Computed values

Q: What does r2SCAN+U give for monoclinic ScCuTlF6 (C2)?
A: The mean Bader atomic volume of thallium is 32.0 Å3, the mean Bader atomic volume of copper is 9.2 Å3, the mean Bader atomic volume of scandium is 8.3 Å3 and the mean Bader atomic volume of fluorine is 16.2 Å3.

Task: estimate the r2SCAN meta-GGA result for Na2Mg2WO6 (C2/m).
Answer: mean Bader atomic volume of sodium 8.2 Å3, mean Bader atomic volume of magnesium 4.6 Å3, mean Bader atomic volume of tungsten 8.5 Å3 and mean Bader atomic volume of oxygen 15.7 Å3

Q: What does r2SCAN meta-GGA give for tetragonal TaScBiO6 (P42nm)?
A: The mean Bader atomic volume of bismuth is 15.1 Å3, the mean Bader atomic volume of scandium is 8.5 Å3, the mean Bader atomic volume of tantalum is 9.2 Å3 and the mean Bader atomic volume of oxygen is 13.9 Å3.

Task: estimate the r2SCAN+U result for CsRb2NpBr6 (P21/c).
Answer: mean Bader atomic volume of cesium 40.0 Å3, mean Bader atomic volume of rubidium 30.7 Å3, mean Bader atomic volume of neptunium 22.2 Å3 and mean Bader atomic volume of bromine 46.1 Å3